Simulation summary

Calculations on gaseous InBr3(thf) (name: tribromo(tetrahydrofuran)indium) with binary-encounter-Bethe (BEB) theory on Hartree-Fock orbitals with an ωB97M-V threshold (remark: not checked against measurements) yield a peak total electron-impact ionization cross section of 26.0 Å² and an electron energy at the peak of the ionization cross section of 71 eV. With binary-encounter-Bethe (BEB) theory on Hartree-Fock orbitals with an ωB97M-V threshold, we obtain for gaseous AuMe3(PMe3) (name: trimethyl(trimethylphosphine)gold) (remark: not checked against measurements; Hartree-Fock's electronic state may differ from DFT's) a peak total electron-impact ionization cross section of 26.9 Å² and an electron energy at the peak of the ionization cross section of 74 eV. Calculations on gaseous AlH(OMe) (name: hydrido(methoxo)aluminium) with binary-encounter-Bethe (BEB) theory on Hartree-Fock orbitals with an ωB97M-V threshold (remark: not checked against measurements) yield a peak total electron-impact ionization cross section of 7.89 Å² and an electron energy at the peak of the ionization cross section of 69 eV. Calculations on gaseous SiMe2Br2 (name: dibromodimethylsilane) with binary-encounter-Bethe (BEB) theory on Hartree-Fock orbitals with an ωB97M-V threshold (remark: not checked against measurements) yield a peak total electron-impact ionization cross section of 16.2 Å² and an electron energy at the peak of the ionization cross section of 66 eV. With binary-encounter-Bethe (BEB) theory on Hartree-Fock orbitals with an ωB97M-V threshold, we obtain for gaseous n-Si4H10 (name: tetrasilane) a peak total electron-impact ionization cross section of 16.9 Å². Calculations on gaseous SnCl4(PMe3) (name: tetrachloro(trimethylphosphine)tin) with binary-encounter-Bethe (BEB) theory on Hartree-Fock orbitals with an ωB97M-V threshold (remark: not checked against measurements) yield a peak total electron-impact ionization cross section of 26.8 Å² and an electron energy at the peak of the ionization cross section of 70 eV. Calculations on gaseous Ga(SH)3 (name: tris(sulfanyl)gallium) with binary-encounter-Bethe (BEB) theory on Hartree-Fock orbitals with an ωB97M-V threshold (remark: not checked against measurements) yield a peak total electron-impact ionization cross section of 14.3 Å² and an electron energy at the peak of the ionization cross section of 64 eV. Calculations on gaseous SbEt2 (name: diethylantimony) with binary-encounter-Bethe (BEB) theory on Hartree-Fock orbitals with an ωB97M-V threshold (remark: not checked against measurements) yield a peak total electron-impact ionization cross section of 16.1 Å² and an electron energy at the peak of the ionization cross section of 66 eV. With binary-encounter-Bethe (BEB) theory on Hartree-Fock orbitals with an ωB97M-V threshold, we obtain for gaseous SnO (name: tin monoxide) (remark: its ionization threshold is unsure) a peak total electron-impact ionization cross section of 5.71 Å². With binary-encounter-Bethe (BEB) theory on Hartree-Fock orbitals with an ωB97M-V threshold, we obtain for gaseous Zn(tBu)2 (name: bis(tert-butyl)zinc) (remark: not checked against measurements) a peak total electron-impact ionization cross section of 24.5 Å² and an electron energy at the peak of the ionization cross section of 75 eV. Calculations on gaseous Se(OH)2 (name: dihydroxoselenium) with binary-encounter-Bethe (BEB) theory on Hartree-Fock orbitals with an ωB97M-V threshold (remark: not checked against measurements) yield a peak total electron-impact ionization cross section of 7.19 Å² and an electron energy at the peak of the ionization cross section of 80 eV. Calculations on gaseous BCl3 (name: boron trichloride) with binary-encounter-Bethe (BEB) theory on Hartree-Fock orbitals with an ωB97M-V threshold (remark: not checked against measurements) yield a peak total electron-impact ionization cross section of 10.4 Å² and an electron energy at the peak of the ionization cross section of 72 eV.